GeAsSe (space group Pnna), interstitial Na, with the pure elements as reservoirs | rev-vdW-DF2 with HSE06 band edges (remark: a lower state may be missing; not checked against measurements) | energy of defect formation with the Fermi level at the gap centre -1.14 eV | thermodynamically stable charge state at EF = E_VBM + Eg/2 1 e
3R-MoS2 (space group R3m), Ni on Mo's site, with the pure elements as reservoirs | HSE (remark: a hybrid suits this metal reservoir poorly; not checked against measurements) | energy of defect formation with the Fermi level at the gap centre 4.52 eV | thermodynamically stable charge state at EF = E_VBM + Eg/2 -1 e | energy of formation for net charge 0 with the electron chemical potential at the VBM 4.87 eV | energy of formation for net charge -1 with the electron chemical potential at the VBM 5.19 eV | energy of formation for net charge -2 with the electron chemical potential at the VBM 6.22 eV